First-principles data

| Compound | Case | Method | Remark | Segregation energy from its most stable site in bulk Rh (negative if bound) (most stable site) [eV] |
|---|---|---|---|---|
| B at the Σ7 (321)[-111] symmetric tilt grain boundary in fcc Rh | 1.23 solute atoms per nm² | RPBE | the same calculation in r2SCAN missed its lab check | -0.93 |